At the r2SCAN+rVV10 level, P63mc AlN(11-20) on P42/mnm MoO2(100) (remark: this method missed its lab check) shows a zero-frequency relative permittivity of the film in the normal direction of 7.86.

At the r2SCAN+rVV10 level, Fd-3m La2Zr2O7(110) on Fm-3m Rh(110) (remark: this method missed its lab check) shows a zero-frequency relative permittivity of the film in the normal direction of 28.0.

According to r2SCAN+rVV10, P6_3mc BeO (11-20) grown on Fm-3m TaC (100) (remark: this method missed its lab check) has a zero-frequency relative permittivity of the film in the normal direction of 6.69.

At the r2SCAN+rVV10 level, Fm-3m SrF2 (110) grown on Fm-3m Al (110) (remark: this method missed its lab check) shows a zero-frequency relative permittivity of the film in the normal direction of 6.42.

According to r2SCAN+rVV10, P-3m1 Mg(OH)2 (0001) grown on P6_3/mmc Ru (0001) (remark: this method missed its lab check) has a zero-frequency relative permittivity of the film in the normal direction of 4.21.

At the r2SCAN+rVV10 level, Pnma SrZrO3 (010) grown on Pnma SrRuO3 (010) (remark: it rests on a soft mode; this method missed its lab check) shows a zero-frequency relative permittivity of the film in the normal direction of 34.4.

According to r2SCAN+rVV10, R-3m YOF (0001) grown on Fm-3m NiSi2 (111) (remark: this method missed its lab check) has a zero-frequency relative permittivity of the film in the normal direction of 11.3.

At the r2SCAN+rVV10 level, P21 HfZrO4(001) on Fm-3m TiC(100) (remark: this method missed its lab check) shows a zero-frequency relative permittivity of the film in the normal direction of 19.9.

According to r2SCAN+rVV10, Pca2_1 ZrO2 (100) grown on Pnma NiSi (001) (remark: this method missed its lab check) has a zero-frequency relative permittivity of the film in the normal direction of 21.0.

According to r2SCAN+rVV10, Ia-3 Y2O3(110) on Pm-3m RuAl(110) (remark: this method missed its lab check) has a zero-frequency relative permittivity of the film in the normal direction of 12.5.

According to r2SCAN+rVV10, P41212 SiO2(001) on Im-3m W(100) (remark: this method missed its lab check) has a zero-frequency relative permittivity of the film in the normal direction of 3.86.

At the r2SCAN+rVV10 level, I4_1/amd HfSiO4 (101) grown on phosphorene (remark: this method missed its lab check) shows a zero-frequency relative permittivity of the film in the normal direction of 11.5.